{"compound": "NbBr2F", "space_group": "C2/m, #12", "method": "DFT-r2SCAN", "least plasma energy over polarisations [eV]": 0.08, "share of sunlight that a flat surface absorbs [%]": 73, "plasmonic quality −ε1/ε2 at 633 nm": 0.00, "reflectance at 633 nm [%]": 6, "transmittance of daylight through a film 10 nm thick [%]": 94}
{"compound": "Li19Nb3Rh2Te5", "space_group": "P4mm, #99", "system": "wavelength: 633, thickness: 10", "method": "DFT-r2SCAN", "least plasma energy over polarisations [eV]": 0.00, "ratio of the second-greatest to the greatest of the three principal plasma energies": 1, "reflectance at 633 nm [%]": 31, "plasmonic quality −ε1/ε2 at 633 nm": 0.01, "lightness L*": 58, "redness a*": 5}
{"compound": "K3Na2Hg3", "space_group": "P6_3/mcm, #193", "method": "DFT-r2SCAN", "least plasma energy over polarisations [eV]": 2.83, "share of sunlight that a flat surface absorbs [%]": 29, "plasmonic quality −ε1/ε2 at 633 nm": 2.15, "reflectance at 633 nm [%]": 78, "transmittance of daylight through a film 10 nm thick [%]": 65, "contrast of the reflectance between polarisations at 633 nm [points]": 12}
{"compound": "CaAgI", "space_group": "P-3m1, #164", "method": "r2SCAN+rVV10", "least plasma energy over polarisations [eV]": 0.20, "share of sunlight that a flat surface absorbs [%]": 62, "plasmonic quality −ε1/ε2 at 1550 nm": 0.77, "reflectance at 1550 nm [%]": 54, "contrast of the reflectance between polarisations at 1550 nm [points]": 52}
{"compound": "NaSrHg2", "space_group": "Fm-3m, #225", "method": "DFT-r2SCAN", "least plasma energy over polarisations [eV]": 5.81, "share of sunlight that a flat surface absorbs [%]": 20, "plasmonic quality −ε1/ε2 at 800 nm": 5.42, "reflectance at 800 nm [%]": 92, "transmittance of daylight through a film 10 nm thick [%]": 73, "contrast of the reflectance between polarisations at 800 nm [points]": 0}
{"compound": "Hg3AsF6", "space_group": "Immm, #71", "method": "DFT-r2SCAN", "least plasma energy over polarisations [eV]": 0.12, "share of sunlight that a flat surface absorbs [%]": 65}
{"compound": "Th2CdTe", "space_group": "Fm-3m, #225", "system": "wavelength: 633, thickness: 10", "method": "DFT-PBEsol", "least plasma energy over polarisations [eV]": 4.18, "reflectance at 633 nm [%]": 73, "plasmonic quality −ε1/ε2 at 633 nm": 0.82, "lightness L*": 86, "redness a*": 1, "yellowness b*": 11}
{"compound": "Cu3Al", "space_group": "I4/mmm", "system": "wavelength: 2480, thickness: 10", "method": "DFT-r2SCAN", "least plasma energy over polarisations [eV]": 8.45, "reflectance at 2480 nm [%]": 97, "plasmonic quality −ε1/ε2 at 2480 nm": 3.50, "lightness L*": 78, "redness a*": 30, "yellowness b*": 3}
{"compound": "LiRu2As", "space_group": "Fm-3m, #225", "method": "DFT-r2SCAN", "least plasma energy over polarisations [eV]": 7.52, "share of sunlight that a flat surface absorbs [%]": 34, "plasmonic quality −ε1/ε2 at 633 nm": 0.00, "reflectance at 633 nm [%]": 24, "transmittance of daylight through a film 10 nm thick [%]": 42, "contrast of the reflectance between polarisations at 633 nm [points]": 0}
{"compound": "Li2Zr5Se8", "space_group": "C2/m, #12", "method": "DFT-r2SCAN", "least plasma energy over polarisations [eV]": 2.73, "share of sunlight that a flat surface absorbs [%]": 54, "plasmonic quality −ε1/ε2 at 633 nm": 0.00, "reflectance at 633 nm [%]": 21, "transmittance of daylight through a film 10 nm thick [%]": 68, "contrast of the reflectance between polarisations at 633 nm [points]": 7}
{"compound": "Sr2In", "space_group": "P6_3/mmc, #194", "method": "DFT-r2SCAN", "least plasma energy over polarisations [eV]": 1.79, "share of sunlight that a flat surface absorbs [%]": 47, "plasmonic quality −ε1/ε2 at 300 nm": 0.21, "reflectance at 300 nm [%]": 37, "transmittance of daylight through a film 10 nm thick [%]": 41, "contrast of the reflectance between polarisations at 300 nm [points]": 4}
{"compound": "KTe3", "space_group": "Cmcm, #63", "system": "wavelength: 633, thickness: 10", "method": "DFT-PBE", "least plasma energy over polarisations [eV]": 0.10, "width of the clear window above the lowest plasmon [eV]": 0.15, "reflectance at 633 nm [%]": 69, "plasmonic quality −ε1/ε2 at 633 nm": 12.35, "lightness L*": 86, "redness a*": 0.00}
{"compound": "half-Heusler MgPdSb", "method": "DFT-r2SCAN", "least plasma energy over polarisations [eV]": 6.27, "share of sunlight that a flat surface absorbs [%]": 36, "plasmonic quality −ε1/ε2 at 633 nm": 1.86, "reflectance at 633 nm [%]": 65, "transmittance of daylight through a film 10 nm thick [%]": 86}
{"compound": "Mg3Pd4Ga", "space_group": "Im-3m, #229", "system": "wavelength: 633, thickness: 10", "method": "DFT-PBEsol", "least plasma energy over polarisations [eV]": 5.66, "ratio of the second-greatest to the greatest of the three principal plasma energies": 1, "reflectance at 633 nm [%]": 66, "plasmonic quality −ε1/ε2 at 633 nm": 1.11, "lightness L*": 79, "redness a*": 6}
{"compound": "NaBiNb2S4", "space_group": "R-3m", "method": "r2SCAN+rVV10", "least plasma energy over polarisations [eV]": 0.84, "share of sunlight that a flat surface absorbs [%]": 57, "plasmonic quality −ε1/ε2 at 633 nm": 0.00, "reflectance at 633 nm [%]": 43}
{"compound": "LiMg4InSn", "space_group": "P4/mmm, #123", "system": "wavelength: 250, thickness: 10", "method": "DFT-PBEsol", "least plasma energy over polarisations [eV]": 3.30, "ratio of the second-greatest to the greatest of the three principal plasma energies": 1, "reflectance at 250 nm [%]": 78, "plasmonic quality −ε1/ε2 at 250 nm": 2.72, "lightness L*": 88, "redness a*": -4}